Simulation summary

HSE06 gives O vacancy in amorphous In–Zn–O with a cation ratio In:Zn of 1:1 (mean over 4 sites with 3 In + 1 Zn around the O site, Fermi level at the conduction band minimum, against ½O2) (remark: a learned potential made the glass; not checked against measurements) a formation energy in charge state +2 of 2.33 eV.
r²SCAN gives an O atom (bonded to 1 In and 3 Ga; 2.81 Å from the defect) at interstitial H (charge -1; as H on metal; nearest metals Ga at 1.5 Å, In at 1.9 Å, In at 3.1 Å, Ga at 3.2 Å and Ga at 3.2 Å) in amorphous In-Ga oxide (In:Ga = 1:1) (remark: not checked against measurements; a learned potential made the glass; usually not the lowest form at this charge; without the cell's charged background, about 0.2 eV higher per unit of positive charge; with the core hole its sign may differ) a ΔEB(O 1s, initial state) with respect to the pristine-film O average of -0.02 eV and an O 1s binding energy shift without final-state effects, relative to the same atom in the absence of the defect of 0.01 eV.
ωB97M-V//ωB97X-D3(BJ) predicts that gaseous LaI3 (name: lanthanum triiodide) has a vertical IE of 9.59 eV.
ωB97M-V/SMD//B3LYP-D4 gives the aqueous oxidation of the Ge-Ge bond of GeH3-GeH3 (a cluster model of germanium) by H2O2 (3 further explicit waters, etchant at 1 mol/L, one-step oxidation) (remark: this method missed its lab check; the change with temperature is unreliable; B3LYP-D4 and ωB97M-V disagree, so the saddle may be misplaced; probably too high, as this functional overestimates saddles with a long O-O bond; ωB97M-V's barriers for Ge and SiGe are far above those from measured etch rates) a largest free energy barrier at 80 °C measured from the reactants or any preceding minimum of 192.3 kJ mol⁻¹ and a log10(k_Eyring/s⁻¹) per bond at 80 °C with 1 mol/L etchant of -15.6.
PBE0-D3(BJ) gives gaseous TaPhF4 a Ta-L bond length (L bound through C) of 2.117 Å, a shortest Ta-F bond length (center to ligand) of 1.852 Å, a maximum Ta-F distance between the central atom and its ligands of 1.877 Å, an IAO charge on the central Ta of 2.08 e and a q_Bader(Ta), central atom of 3.03 e.
DD-RSH-CAM predicts that Re replacing In in bixbyite In2O3 (on the 24d site with 6 O neighbours at a mean 2.19 Å) (remark: a lower state may be missing; spin-orbit coupling matters here, and is left out; less sure for a partly filled d or f shell; the host's gap may be too wide) has an ε(4+/3+) − Ev of 1.22 eV, an Ec − ε(4+/3+) of 2.45 eV, an ε(3+/2+) − Ev of 2.11 eV and an Ec − ε(3+/2+) of 1.56 eV.
ωB97M-V//ωB97X-D3(BJ) gives the gas-phase dissociative ionization e⁻ + YH(OMe)2 → Y(OMe)2⁺ + H + 2 e⁻ (remark: not checked against measurements) a thermochemical threshold at 0 K of 8.44 eV.
r2SCAN ΔSCF on r2SCAN+rVV10 geometries gives a Si atom (in Cl5Si2; bonded to 3 Cl and Si) of reacted Si2Cl6 (split into Cl5H2NSi2 (with NH2 from the slab, with no bond to the surface) and Cl (on Al)) on AlN(0001), with NH2 on three in four of the top Al atoms and NH3 on the rest (coverage 1.00 per nm²) (remark: not checked against measurements; the slab has an unscreened polarization field; other products may be lower) a ΔEB(Si 2p3/2) relative to Si coordinated by 3 Cl and one Si in Si2Cl6 gas of -1.85 eV, an initial-state contribution to the Si 2p3/2 core-level shift relative to Si bonded to 3 Cl and Si in gas-phase Si2Cl6 of -1.02 eV and a ΔBE_final-state(Si 2p3/2) vs. Si bonded to 3 Cl and Si in Si2Cl6(g) of -0.83 eV.
dielectric-dependent range-separated hybrid r2SCAN gives an adatom of H on free-standing monolayer MoS2 (2H) under 4% biaxial tension (remark: a shallow level, mostly set by the cell's size; depends on the cell's size; such values missed their lab check) an ε(+/0) − Ev of 1.04 eV, an Ec − ε(+/0) of 0.72 eV and a (+1/0) charge transition level relative to the vacuum level of -5.33 eV.
r2SCAN+rVV10 predicts that pseudomorphic Mo on Nb(100) (1 monolayer) has an E_vac − EF of 3.75 eV, a minimum interatomic distance between the first monolayer and substrate Nb of 2.67 Å, a mean Bader charge per first-layer atom of -0.48 e, a magnitude of the topmost atomic layer's Hirshfeld magnetic moment per atom (spin only) of 1.07 μB and a top-layer d-band center, εd − EF of 0.22 eV.
HSE06 ΔSCF on r2SCAN+rVV10 geometries predicts that an N atom (in C9H17HfN2; bonded to 2 C and Hf; one of 2 alike) of the adsorbed product of the step Si-H* + HfCp(NMe2)3 → Si-Hf(C5H5)(NMe2)2* + HNMe2 on silicon (100) surface in the 2×1 reconstruction with one hydrogen atom bonded to each dimer atom (coverage 0.85 per nm²) (remark: its lab check passed, but had no case like this; the product may have lower forms) has a BE(N 1s) relative to E_vac of the surface prior to adsorption (single-line experimental calibration) of 402.77 eV.
r²SCAN gives a near-interface As dangling-bond trap with Al, Ga and In back bonds (one of each) for Al2O3 on As-terminated In0.5Ga0.5As(001) (1.0 Å into the In0.5Ga0.5As from interface 2, the lower As-terminated (001) face of In0.5Ga0.5As against Al2O3, total charge +1, reaction: As-H + H on an anion → bare As + H2) (remark: one path at one site in one model; the bonds that change differ from those named; an end point may not be fully relaxed; the path dips below its start; not checked against measurements) an energy of reaction (final minus initial state) of 0.46 eV.
RPBE//r2SCAN+rVV10 predicts that the removal of one surface atom as H2O(g) on rearranged configuration of a-SiO2 with surface OH after HF adsorption at 1.4 molecules/nm² (1.45 nm² cell) (remark: not checked against measurements; a rebuilt layer, which a real surface needn't reach; an upper bound; one patch of a glass that a learned potential made) has a lowest-energy removal cost among the sites examined, any ligands taken off the surface of 0.42 eV.
transition-state theory on rev-vdW-DF2//r2SCAN+rVV10 gives the reaction SiMe2(NMe2)2 → C6H17N2Si* + H* (by C-H scission; SiMe2(NMe2)2 = bis(dimethylamino)dimethylsilane) on bare C54-TiSi2(001) (1.57 nm² cell, gas at 10 Pa) (remark: this method missed its lab check on sticking probabilities; other bonds change too; the slab has a lower form) a log10 of the backward rate constant (s⁻¹) at 250 °C of 9.7.
r²SCAN predicts that Te-doped InP (F-43m, 7.3×10²⁰ cm⁻³, 3.7% of P sites substituted) (periodic array of neutral dopants, at the undoped r2SCAN+rVV10 lattice, no spin-orbit coupling) (remark: the same calculation in HSE06 missed its lab check) has an increase in the optical gap ΔEg,opt (undoped host, rigid bands, equal electron density) of 1.036 eV, an optical mass for the same number of electrons added to the frozen bands of the undoped host of 0.276 m₀ and an unscreened plasma energy of the undoped host in the rigid-band approximation at the same electron concentration of 1.90 eV.
r2SCAN ΔSCF on r2SCAN+rVV10 geometries gives a surface Co atom (bonded to 7 Si, and to 2 C of the adsorbate; 0.6 Å below the adsorbate-free surface's top heavy atom) beside intact adsorbed C2H2 on clean Si-Co-Si trilayer-terminated CoSi2(111) (coverage 0.91 per nm²) (remark: its lab check passed, but had no case like this) a Co 2p3/2 relative binding energy (substrate line set to zero) of -0.04 eV, a ΔBE_initial(Co 2p3/2) vs. substrate peak of 0.07 eV and a ΔBE_final(Co 2p3/2) vs. substrate peak of -0.11 eV.